DFT results

Q: What does B2GP-PLYP-D3(BJ)//ωB97X-D3(BJ) give for the gas-phase ion-pair formation e⁻ + Hf(NMe2)2(OEt) → Hf(NMe2)2⁺ + OEt⁻ + e⁻ (remark: not checked against measurements)?
A: The thermochemical threshold energy at 0 K is 9.11 eV.

Q: What does ωB97M-V//ωB97X-D3(BJ) give for the gas-phase dissociative electron attachment e⁻ + MoO2(OMe)2 → MoO(OMe)2 + O⁻ (remark: not checked against measurements; unsure, as CCSD(T) disagrees; a ground state's spin is unsure)?
A: The thermochemical threshold energy at 0 K is 4.84 eV.